First-principles data

Ge3Ni4RhY2 (P-4m2, No. 115); r²SCAN; hyperbolic bandwidth 0.00 eV; average imaginary part of the interband relative permittivity (800–2500 nm) 34